Calculated properties

crystal  space group  case  method  remark  result
SrMgIn3  I-4m2  (100) facet, 4.7 Å film  HISS  -  calculated band gap 0.00 eV
RhIn2  Fm-3m  (111) facet, 10.9 Å film  r²SCAN  -  surface energy 0.92 J/m2
YMn3Al2Ga2O12  C2/m  -  HSE  not the ground state  calculated band gap 4.46 eV
CaPtP  P-6m2  (11-20) facet, 10.0 Å film  HISS  doubtful: it includes the strain energy of another functional's geometry  surface energy 1.22 J/m2
Si4GeSn3  Pmm2  -  GGA-PBEsol  -  density of states within about 0.4 eV of the Fermi level 0.096 states/eV per atom
YRuO4  P21/c  (001) facet, 7.2 Å film  PBEsol+DMFT  -  largest lasting moment of a d shell in the paramagnet 0.600 μB; largest instantaneous moment of a d shell 1.823 μB
Zn2Sn2P3Sb  C2  neutral point defect v_{Zn}, 32-atom cell  r²SCAN  -  mean outward shift of the defect site's first shell of neighbours -0.474 Å; largest shift of a host atom 1.956 Å
Cs2Lu2Bi2S  I4/mmm  neutral S vacancy, 35-atom cell, from the pure elements  HSE  doubtful: it includes the strain energy of another functional's geometry  formation energy 4.39 eV
MgIrRhAl  F-43m  neutral point defect v_{Mg}, 32-atom cell  r²SCAN  -  density of states within about 0.4 eV of the Fermi level 0.391 states/eV per atom
Ni6ZnSn  P-6m2  neutral point defect Zn_{Ni} (site 2 of 2), 24-atom cell, from the pure elements  PET-OMat-S (machine-learned potential)  -  formation energy -0.14 eV
AlB2-type VB2  P6/mmm  neutral C interstitial, 24-atom cell  r²SCAN  -  largest shift of a host atom 0.194 Å
ScBiFe2O6  R3  point defect Co_{Fe} (site 2 of 2), 7.14% Co  r²SCAN  -  lattice constant a 5.384 Å; lattice constant c 13.97 Å; mean distance from the doped site to its 6 nearest neighbours 1.965 Å; change in volume per atom -0.918 %